{"compound": "subsurface interstitial H under the Ni-terminated δ-Ni2Si(100) surface", "system": "axes b < a < c, 1.9 H atoms/nm², most stable site up to 2.15 Å deep", "method": "RPBE on rescaled rev-vdW-DF2 geometries", "remark": "the same calculation in rev-vdW-DF2 missed its lab check on pure metals", "relative energy vs. surface H [eV]": 0.87}
{"compound": "interstitial H in the subsurface of Si-terminated PtSi(011)", "system": "axes b < a < c, 1.3 H atoms/nm², most stable site 2.37 to 4.73 Å deep", "method": "RPBE on rescaled rev-vdW-DF2 geometries", "remark": "the same calculation in rev-vdW-DF2 missed its lab check on pure metals; reference state: run without spin, though it may be magnetic", "relative energy vs. surface H [eV]": 2.02}